DFT results

clean (110) facet of W, reaction C7H18NSi* + H2O → SiMe3(NEt2) + OH* at a full inhibitor layer of (diethylamino)trimethylsilane (bound by SiMe3(NEt2) → SiC7H18N* + ½ H2; 2.0 per nm²), 1.48 nm² of surface per supercell by rev-vdW-DF2//r²SCAN+rVV10 (remark: r2SCAN+rVV10 missed its lab check on layers' densities and losses) -> activation energy E_a referenced to the adsorbed state 0.94 eV, apparent activation energy relative to the separated reactants 0.73 eV, reaction energy to the adsorbed products, relative to the separated reactants -0.85 eV, ΔE_rxn (separated reactants → separated products) -0.12 eV, reaction energy between isolated reactants and isolated products, surface annealed -0.21 eV, by-product desorption energy 0.73 eV
clean (0001) facet of Ru, reaction Hf(NMe2)4 → C8H23HfN4* + H* (by C-H scission; Hf(NMe2)4 = tetrakis(dimethylamido)hafnium) at a full inhibitor layer of 1-octanethiol (bound by OctSH → C8H17S* + ½ H2; 5.7 per nm²), less one molecule per cell,, 1.57 nm² of surface per supercell by r²SCAN+rVV10 (remark: not checked against measurements; from a constrained structure, not a true saddle; the reference layer relaxed to a lower form) -> apparent activation energy relative to the separated reactants 2.39 eV, activation energy E_a referenced to the adsorbed state 3.01 eV, shift of the transition-state energy by the inhibitor, inhibited less uninhibited surface, each at its best site 5.96 eV
a-HfO2 (6.7 OH/nm²), reaction O-H* + ZrCp(NMe2)3 → O-Zr(C5H5)(NMe2)2* + HNMe2 (ZrCp(NMe2)3 = (cyclopentadienyl)tris(dimethylamido)zirconium) at a full inhibitor layer of butanethiol (bound by BuSH + OH* → C4H9S* + H2O; 3.3 per nm²), less one molecule per cell,, lateral cell area 1.19 nm², under 10 Pa of gas by transition-state theory on optB88-vdW//r²SCAN+rVV10 (remark: not checked against measurements; an unconfirmed saddle; one patch of a glass that a learned potential made; with estimated vibrations) -> Arrhenius activation energy of the reaction from the adsorbed state at 250 °C 0.40 eV, log10 of the first-order rate constant for reaction of the adsorbed species, in s⁻¹, at 250 °C 6.6, base-10 logarithm of the reverse rate coefficient in s⁻¹ at 250 °C 6.9, log10 of the reaction probability per impingement at T = 250 °C -1.2
a-SiO2 (4.1 OH/nm²), reaction O-H* + Ir(MeCp)(chd) → O-Ir(chd)* + MeCpH (Ir(MeCp)(chd) = (1,3-cyclohexadiene)(methylcyclopentadienyl)iridium), lateral cell area 1.45 nm², under 10 Pa of gas by transition-state theory on HSE06-D3(BJ)//r²SCAN+rVV10 (remark: not checked against measurements; one patch of a glass that a learned potential made; the slab has a lower form) -> Arrhenius activation energy of the gaseous product's desorption step, 250 °C 1.29 eV, log10 of the rate coefficient for desorption of the gaseous product in s⁻¹ at 250 °C 6.3
clean TiN(100) surface, reaction [C8H17S]* + Ru(EtCp)2 → EtCp* + [C8H17S]Ru(EtCp) (Ru(EtCp)2 = bis(ethylcyclopentadienyl)ruthenium) at a full inhibitor layer of 1-octanethiol (bound by OctSH → C8H17S* + ½ H2; 5.6 per nm²), less one molecule per cell,, lateral cell area 1.78 nm², under 10 Pa of gas by transition-state theory on r²SCAN+rVV10 (remark: not checked against measurements; from a constrained structure, not a true saddle; the reference layer relaxed to a lower form; with estimated vibrations) -> log10 of the frequency factor for reaction of the adsorbed molecule in s⁻¹ at 250 °C 13.5, log10 of the first-order rate constant for reaction of the adsorbed species, in s⁻¹, at 250 °C -63.6
clean (111) facet of Cu, reaction Co(iPr-amd)2 → C16H33CoN4* + H* (by C-H scission; Co(iPr-amd)2 = bis(N,N'-diisopropylacetamidinato)cobalt), 1.48 nm² of surface per supercell by optB88-vdW//r²SCAN+rVV10 (remark: not checked against measurements) -> reaction energy to the adsorbed products, relative to the separated reactants -1.46 eV